{"formula": "the gas-phase abstraction Ga(C2H5)3 + CH3 → Ga(C2H4)(C2H5)2 + CH4", "xc": "ωB97X-D3(BJ)", "S(products) − S(reactants) at 298 K and 1 bar [J/(mol K)]": -11.4, "zero-point energy correction to the reaction enthalpy [kJ/mol]": 8.2}
{"formula": "bare Ru(10-10)", "case": "ordered monolayer of the carboxylic acid C5H10O2 (R-COOH → RCOO* + ½ H2, R = butyl), 3.49 molecules per nm², 2 per cell", "xc": "BEEF-vdW on rev-vdW-DF2 geometries", "remark": "not checked against measurements", "energy of reaction per attached molecule starting from the unfunctionalised substrate and the gas (negative if downhill) [eV]": -1.64, "WF of the uncoated surface [eV]": 4.95}
{"formula": "MoOF4(ads) on CO-precovered Mo(110) with a CO areal density of 10.7 × 10^14 cm⁻²", "case": "slab area 1.12 × 10⁻¹⁴ cm² per cell", "xc": "rev-vdW-DF2", "remark": "a rough estimate, and no saddle; the path's top lies elsewhere", "penetration energy of the molecule through the preadsorbed layer vs. gas phase [eV]": 0.42}
{"formula": "a 4-atom Nb cluster on bare Si(100), with buckled dimers (p(2×2))", "case": "lowest form found, unreacted with the surface", "xc": "DFT (PBEsol)", "remark": "the same calculation in r2SCAN+rVV10 missed its lab check; an atom lies within the surface; may include a change of the surface itself; a cluster fell apart in this method; the flat form isn't level", "energy per metal atom referenced to the bulk phase of the metal [eV]": 0.61}
{"formula": "gaseous ZrCp(OH)2", "case": "name: (cyclopentadienyl)dihydroxozirconium", "xc": "binary-encounter-Bethe (BEB) theory on G0W0 levels//ωB97X-D3(BJ)", "remark": "not checked against measurements", "8 eV total electron ionisation (EI) cross-section [Å²]": 0.501, "10 eV total electron ionisation (EI) cross-section [Å²]": 1.23, "12 eV total electron ionisation (EI) cross-section [Å²]": 2.39, "15 eV total electron ionisation (EI) cross-section [Å²]": 4.93, "20 eV total electron ionisation (EI) cross-section [Å²]": 9.38, "30 eV total electron ionisation (EI) cross-section [Å²]": 15.6}
{"formula": "amorphous oxide of In and Ga in the atomic ratio 1:2", "case": "Ga atom (bonded to 5 O; 2.52 Å from the defect) at an O vacancy (charge +2; the missing O was bonded to 3 In and 1 Ga; nearest metals In at 2.3 Å, In at 2.3 Å, Ga at 2.5 Å, In at 2.9 Å and Ga at 3.6 Å)", "xc": "LAK on r²SCAN geometries", "remark": "such values missed their lab check; a learned potential made the glass; includes a lasting rearrangement of the glass; the sign means little, as η is near 1", "⁷¹Ga quadrupolar coupling constant C_Q [MHz]": -11.2}
{"formula": "NiAl(110) slab, initially bare, with O surface coverage of 8.7 atoms per square nanometre", "case": "removal of one surface atom as NiO(g), periodic surface cell, 0.92 nm² in area", "xc": "RPBE//r²SCAN+rVV10", "remark": "not checked against measurements; a rebuilt layer, which a real surface needn't reach; an upper bound", "lowest removal energy found among the sites, with any ligands supplied by the surface [eV]": 7.59}
{"formula": "an extra F atom in amorphous W2C", "case": "in one cell, at the most stable site, with nearby atoms W 2.01, W 2.16, C 2.45 Å away", "xc": "DFT (r2SCAN)", "remark": "a most stable site has a host atom moved to another place, and a lower one may have been missed; a learned potential made the glass", "partial charge on fluorine from Bader analysis [e]": -0.76, "approximate partial atomic volume of fluorine [Å^3]": 9.1, "largest displacement of any host atom (here C) [Å]": 2.88}
{"formula": "4H-SiC", "sg": "P63mc", "case": "vanadium (V, which isn't a vacancy) on Si's site next to interstitial C, 4H polytype, charge +2, spin 1/2, on the quasi-cubic site of Si, about Cs symmetry, nucleus: V with 5 C at 1.78 to 2.13 Å and 3 Si at 2.47 to 2.56 Å, part of the defect and with the most spin", "xc": "PBEsol on HSE06 geometries", "remark": "transition-metal guests' couplings missed their lab check; the orbital term is left out, and may be large", "A_dip(⁵¹V) (A∥ = A_iso + 2A_dip) [MHz]": -29.5}
{"formula": "wurtzite aluminum nitride", "sg": "P6_3mc", "case": "Hg dopant on an Al site (HgAl), charge 0, spin 1/2, about C3v symmetry, nucleus: N with 3 Al at 1.83 to 1.87 Å and 1 Hg at 2.16 Å, 3.54 Å from the atom with the most spin, mean of 3 alike", "xc": "DD-PBE0 on HSE06 geometries", "¹⁴N isotropic hyperfine coupling constant [MHz]": 0.83, "¹⁴N anisotropic hyperfine constant b (A∥ = a + 2b) [MHz]": 3.23, "quadrupolar coupling constant CQ for nitrogen-14 [MHz]": 2.06, "site spin magnetisation (Voronoi-cell integration) [electrons]": 0.059}
{"formula": "gaseous GeH3(hmds)⁺", "case": "doublet, cation of: (bis(trimethylsilyl)amino)germane", "xc": "ωB97X-D3(BJ)", "Ge Hirshfeld charge [e]": 0.43, "Hirshfeld charge on each terminal H atom bonded to the central Ge [e]": -0.02, "HPA charge on N(SiMe₃)₂ [e]": 0.62, "Hirshfeld spin density on Ge": 0.03, "Hirshfeld spin on each terminal H bound directly to the central Ge": 0.02, "Hirshfeld spin population on the bis(trimethylsilyl)amido ligand": 0.93}
{"formula": "HfO2(-111) (monoclinic, hydroxylated, terminal OH 2.3/nm², bridging OH 2.3/nm²)", "case": "gain peak (mostly the O-H stretch of hydrogen-bonded OH bonded to two Hf) in the infrared difference spectrum (after less before, reacting groups only, field normal to the surface, 20 cm-1 line width) of the step O-H* + RuCp2 → O-Ru(C5H5)* + CpH, computational cell 1.3 nm² in area", "xc": "r²SCAN+rVV10", "remark": "not checked against measurements; the product may have lower forms", "increase in infrared intensity per cell (equivalent single line of the same height) [km/mol]": 20}
{"formula": "rock-salt TaC", "sg": "Fm-3m", "case": "S on Ta's site", "xc": "DFT (r2SCAN)", "remark": "not checked against measurements", "P_min, lowest principal value of the elastic dipole tensor Pij (P > 0 for expansion) [eV]": -0.6, "second-largest principal component of the elastic dipole tensor (positive if the defect expands the lattice) [eV]": -0.6, "largest principal value of the elastic dipole tensor (positive for lattice expansion) [eV]": 3.9}
{"formula": "W(CH3)6 on Si-terminated tetragonal WSi2(112) with 18.5 preadsorbed W atoms per nm²", "case": "slab area 1.24 × 10⁻¹⁴ cm² per cell", "xc": "optB88-vdW//rev-vdW-DF2", "remark": "the same calculation in rev-vdW-DF2 missed its lab check on clean surfaces; an adsorbed state may be short-lived; it may split as it lands; the layer is metastable; it binds differently on the clean surface", "E_ads − E_ads(clean surface), positive if weaker [eV]": -3.35}
{"formula": "CH3 adsorbed on Co/Si-terminated CoSi(100) precovered with 1.3 iPr-amd per nm²", "case": "1.56 nm² cell, iPr-amd: N,N'-diisopropylacetamidinate", "xc": "RPBE//rev-vdW-DF2", "remark": "the same calculation in rev-vdW-DF2 missed its lab check on clean surfaces", "adsorption energy, with more negative values meaning stronger binding [eV]": -1.47}
{"formula": "GaAl3P4", "sg": "P-43m", "case": "Sb on P's site, an ordered alloy", "xc": "hybrid DFT (HSE06)", "single stable charge state of the dopant [e]": 0.00}
{"formula": "In2O3 in the amorphous phase", "case": "O atom (bonded to 3 In; to 4 In without the defect; 2.71 Å from the defect) at interstitial H (charge -1; as a hydroxyl; nearest metals In at 2.6 Å, In at 2.7 Å, In at 2.7 Å, In at 2.8 Å and In at 2.9 Å)", "xc": "DFT (r2SCAN)", "remark": "such values missed their lab check; a learned potential made the glass; it may ionize in a larger cell; metals trap two of the electrons, and in HSE06 such forms are almost never as stable as charge +1; includes a lasting rearrangement of the glass", "C_Q (e²qQ/h) of ¹⁷O [MHz]": 4.65, "asymmetry parameter of the nuclear quadrupole interaction": 0.29}
{"formula": "the gas-phase protolysis PtF6 + HCOOH → Pt(HCOO)F5 + HF", "xc": "PBE0-D3(BJ)//ωB97X-D3(BJ)", "remark": "the same calculation in ωB97M-V missed its lab check on transition metals' reaction enthalpies; strong spin-orbit coupling is left out", "298 K reaction enthalpy [kJ/mol]": -76.7}
{"formula": "bilayer of GaSe-type GaInS2 (S-Ga-In-S from the bottom) on ZrS2 in AbC AbbA stacking", "case": "bottom-up stacking notation, uppercase anions, strained into a commensurate 1×1 cell", "xc": "rev-vdW-DF2 with spin-orbit coupling", "remark": "not checked against measurements", "calculated bandgap energy [eV]": 0.86}
{"formula": "amorphous SiOCN with 11% H (modelled as Si40O40N18C10H14)", "case": "reaction Si-O + CH3OH → Si-OCH3 + H-O of one molecule with one Si-O bond, at one 1.6 Å bond picked as typical, with the attacked Si bonded to 3 O and 1 C, and the leaving O to 2 Si at an angle of 120° to the bond, with the molecule beside it, before it reacts", "xc": "r²SCAN+rVV10", "remark": "the glass is a bond-switching model", "Bader charge on Si at the site of attack [e]": 3.14, "net atomic charge of the leaving O from Bader analysis [e]": -1.64, "Bader effective charge of the O atom originating from the molecule [e]": -1.18, "AIM charge on the hydrogen atom being transferred [e]": 0.62}
{"formula": "polar orthorhombic (Pca21) HfO2 with Sr on 6.25% of the cation sites and Mo on 6.25% of the cation sites", "case": "stress-free, one quasi-random Hf28Sr2Mo2O64 cell", "xc": "DFT (LDA)", "remark": "not checked against measurements; uncertain, as one strain is very soft", "Hill-averaged bulk modulus [GPa]": 214, "isotropic aggregate shear modulus, (GV + GR)/2 [GPa]": 105}
{"formula": "rhodium silicide (RhSi)", "sg": "Pnma", "case": "freestanding 1.28 nm (001) film, slab of 16 atomic layers cleaved to leave Si 0.93 Å above the underlying Rh plane on each face", "xc": "PBEsol + non-self-consistent spin-orbit coupling on rescaled r²SCAN geometries", "N(EF) [states/(eV atom)]": 0.433}
{"formula": "the first transition state in the aqueous cleavage of the Si-O bond of Si(OH)2F-OSi(OH)3 (a cluster model of SiO2) by F⁻", "case": "no further explicit waters, etchant at 1 mol/L, associative path; at this point: Si-F forms", "xc": "ωB97M-V/SMD//B3LYP-D4", "Wiberg bond order between the central Si and the leaving O": 0.71, "IAO charge on the central Si atom [e]": 1.98, "leaving O atom charge (IAO) [e]": -1.03, "Wiberg bond order (WBO) of the forming silicon–fluorine bond": 0.18}
{"formula": "α-cristobalite SiO2(101) with 4.9 single silanols per nm²", "case": "band of the O-H stretch of hydrogen-bonded OH bonded to Si (one mode per cell) at the reacting site after the step Hf-O-H* + SiMe3(NMe2) → Hf-O-SiMe3* + HNMe2 (earlier: HfCl4 binds at O-H and loses Cl as HCl, then H2O replaces the grafted group's Cl with OH, releasing HCl (three times)), 1.6 nm² cell", "xc": "DFT (PBEsol)", "remark": "such values missed their lab check in r2SCAN+rVV10; another conformer than in r2SCAN+rVV10; the product may have lower forms", "harmonic frequency [cm^-1]": 3041}